Computed values

Calculations on the (01-18) surface plane of ScAsO3 (R3c, No. 161) with r2SCAN yield a surface energy σ of 0.2 J m-2.
With r2SCAN+rVV10, we obtain for Sc6Pt5 (Immm) a theoretical VBM–CBM gap of 0.0 eV.